Simulation summary

At the revPBE0 level, HgMgTe2 (space group P-4m2) (remark: doubtful: it includes the strain energy of another functional's geometry) shows an energy of mixing from HgTe and MgTe in the F-43m structure of 6.866 meV/atom.